Simulation summary

At the DFT-PBEsol level, a (101)-oriented surface of strontium hydride fluoride (SrHF) (P4/nmm) (d_slab = 13.3 Å) shows a surface energy of 0.36 J/m². At the DFT-HSE06 level, a (11-20)-oriented surface of MgZn₄S₄Te (R3m) (d_slab = 7.9 Å) shows a calculated smallest direct gap of 2.939 eV. According to TPSS, Pd₄Al₇Co (Fd-3m) (long dopant–dopant distance) has a density of states within about 0.4 eV of the Fermi level of 0.452 states/eV per atom, a spin polarisation near the Fermi level of -21.06 %, a net spin moment of the cell of 3.064 μB and a largest spin moment on one atom of 1.662 μB. According to optB86b-vdW, a (100)-oriented surface of FrLiPo (P4/nmm) (d_slab = 15.4 Å) has a calculated smallest direct gap of 1.229 eV. At the PBEsol+DMFT level, CaRh₃O₄ (Pm-3n) shows a largest lasting moment of a d shell in the paramagnet of 0.203 μB and a largest instantaneous moment of a d shell of 1.201 μB. At the r2SCAN+SOC level, Ag substituting for Rh (next to 12 Nb and 2 Rh) in Nb13Rh3 (Amm2) (1 in 6) shows a density of states within about 0.4 eV of the Fermi level of 0.817 states/eV per atom. At the DFT-HSE06 level, Ti2RuNiSb2 (I-42d) shows a calculated smallest direct gap of 0.974 eV. At the DFT-HSE06 level, a neutral Ga vacancy defect (site 1 of 2) in InGaSb₂ (C222) (supercell size: 36 atoms) shows a density of states within about 0.4 eV of the Fermi level of 0.368 states/eV per atom. At the DFT-PBEsol level, a (11-20)-oriented surface of ZnSnSbBi (R3m) (d_slab = 9.1 Å) shows a work function of 4.38 eV. At the DFT-r2SCAN level, a (0001)-oriented surface of WPt₃ (P6₃/mmc) (d_slab = 9.2 Å) shows a density of states within about 0.2 eV of the Fermi level of 0.514 states/eV per atom. At the optB88-vdW level, PdCo₂NiGe₂ (P3m1) shows a density of states within about 0.4 eV of the Fermi level of 0.786 states/eV per atom, a spin polarisation near the Fermi level of -0.54 % and a largest spin moment on one atom of 0.014 μB. At the DFT-r2SCAN level, the (010) surface of Sc6NiGa5 (Cmmm) (6.9 Å film) shows a calculated band gap of 0.00 eV.